With r2SCAN+rVV10//rev-vdW-DF2, we obtain for Pt₃I₈ (platinum iodide) (P4₁2₁2) (remark: not checked against measurements) a ΔG_f(200 °C) from Pt(s) and I2(g, 1 bar), harmonic approximation of -0.174 eV/atom, a ΔG_f(300 °C) from Pt(s) and I2(g, 1 bar), harmonic approximation of -0.117 eV/atom and a ΔG_f(400 °C) from Pt(s) and I2(g, 1 bar), harmonic approximation of -0.061 eV/atom.